DD-RSH-CAM run on α-GeTe (space group R3m), interstitial Ru (remark: a lower state may be missing; spin-orbit coupling matters here, and is left out; less sure for a partly filled d or f shell; a charge may not be stable; this method missed its lab check) finished: transition level ε(-/0) measured from the VBM = 0.39 eV, transition level ε(-/0) measured down from the CBM = 0.16 eV, transition level ε(2-/-) measured from the VBM = 0.48 eV, transition level ε(2-/-) measured down from the CBM = 0.07 eV
DD-PBE0 on r2SCAN geometries run on interstitial aluminum impurity in amorphous hydrogenated silicon-rich nitride (SiN:H, 13% H), mean over the most stable site of each cell (remark: not checked against measurements; the glass is a bond-switching model; a charge between them is left out, as it didn't stay on the guest) finished: transition level ε(+/3+) measured from the VBM = 0.45 eV
DFT (r2SCAN) run on α-aluminum(III) oxide, Si(Al)–v(Al) center, lowest-energy configuration for each charge state (remark: not checked against measurements) finished: transition level ε(2-/-) measured from the VBM = 0.94 eV, pressure coefficient of the (-1/-2) transition level relative to the valence band maximum = 7 meV/GPa, pressure coefficient of EC − ε(-1/-2) = 43 meV/GPa
DD-r2SCAN run on monoclinic gallium sesquioxide, N(O)–N(O) center, lowest-energy configuration for each charge state (remark: the pair may not be bound; its two charges lie on unlike sites or axes; not checked against measurements) finished: transition level ε(2-/0) measured from the VBM = 4.39 eV, pressure coefficient of the (0/-2) transition level relative to the valence band maximum = 16 meV/GPa, pressure coefficient of EC − ε(0/-2) = 29 meV/GPa